Crystal, Space group, System, Functional, Remark, Result
Li2PdH4, I4/mmm, "(101) surface, 14.7 Å film", DFT (PBE), -, electron affinity 3.80 eV
HfZrS2Se2, Cm, "sheet, 2 layers", DFT (LDA), doubtful, electron affinity 5.72 eV
MoTaS2Se2, P3m1, "neutral Mo vacancy, 24-atom cell", WC, -, density of states within about 0.4 eV of the Fermi level 0.555 states/eV per atom
RuWO4(100) surface, #65, slab thickness = 10.2 Å, DFT (PBE), -, work function 5.58 eV
TiGeO4(010) surface, #65, slab thickness = 9.6 Å, r²SCAN+rVV10, -, electron affinity 6.67 eV
vysotskite (palladium sulfide), #84, "neutral palladium vacancy (site 1 of 3), calculated in a cell of 32 atoms", DFT (r2SCAN), -, mean outward shift of the defect site's first shell of neighbours 0.012 Å; largest shift of a host atom 0.103 Å
Ge3Si3N8, R3, "O substituting for N (next to 3 Si), 1 in 16", PBE+D3(BJ), -, calculated widest gap near the Fermi level 2.679 eV; calculated gap between filled and empty levels 0.000 eV
ScCu2N2Cl, P-6m2, "neutral Cl vacancy, 24-atom cell, from the pure elements", DFT (r2SCAN), doubtful: it includes the strain energy of another functional's geometry, formation energy 1.21 eV
Mg2Ge3O8, #12, -, rigid-ion Morse (force field), -, bulk modulus 160 GPa
ScZn2CuS4, #121, -, DFT (PBE), -, volume 20.8 Å³/atom
HgCdSSe(11-20) surface, #160, slab thickness = 8.5 Å, DFT (r2SCAN), -, ionization energy 5.85 eV
InBr (indium(I) bromide), #63, "tellurium atom occupying a bromine lattice site, sublattice concentration 1/12", PET-OMat-S (machine-learned potential), doubtful: it includes the strain energy of another functional's geometry, substitution energy 1.53 eV